DFT results

Q: What does r²SCAN+U give for Rb4La3CeO8 [R-3m]?
A: The NN Ce–O separation is 2.44 Å, the NN La–O separation is 2.46 Å and the NN Rb–O separation is 2.98 Å.

Task: estimate the r2SCAN result for Li4RuTcO6 [C2, No. 5].
Answer: Curie–Weiss θ -238 K